Computed values

Formula & Symmetry & System & Method & Remark & Result \\
\hline
WC-type NbN (11$\bar{2}$0) & P$\bar{6}$m2 & 4.4 Å film & DFT-PBE & doubtful: it includes the strain energy of another functional's geometry & surface energy 2.90 J/m2 \\
Ti$_2$AlC MAX phase & - & - & WC & - & density of states within about 0.2 eV of the Fermi level 0.345 states/eV per atom \\
SnGeSSe & Pm & two-dimensional (2D) nanosheet, 4 layers & rVV10 & doubtful & ionization potential 5.08 eV \\
alpha-ZrSi & Pnma & (100) surface, 13.9 Å film & DFT-PBEsol & - & surface energy 2.60 J/m2 \\